Calculated properties

crystal, space group, case, theory, remark, result
RbZn2I5, C2, -, AM05, -, mean atomic volume 44.4 Å³ per atom
B19 MoRh, -, "+2% biaxial strain in (100), no Poisson relaxation", r²SCAN, -, average distance from each atom to its closest neighbor 2.717 Å; shortest bond length from Mo to its first coordination sphere 2.717 Å; first-shell Mo bond distance (max.) 2.845 Å
Fe4NiGa2, R-3m, -, optB88-vdW, doubtful: it includes the strain energy of another functional's geometry, formation energy -0.16 eV atom⁻¹
Hf₂MnIr₂NiAl₂, "P4̄m2, tetragonal", -, r²SCAN, -, ρ 12.80 g/cm³; average distance from each atom to its closest neighbor 2.662 Å; a 4.361 Å; unit-cell parameter c 6.198 Å; average Mn-site bond length (8 nearest neighbors) 2.658 Å